Task: estimate the RPBE result for F at the (10-11)[1-210] symmetric tilt grain boundary in hcp Ru (1.52 solute atoms per nm²) (remark: the same calculation in r2SCAN missed its lab check).
Answer: segregation energy at the most favorable segregation site, referenced to the lowest-energy bulk Ru site (negative means segregation is favorable) -0.70 eV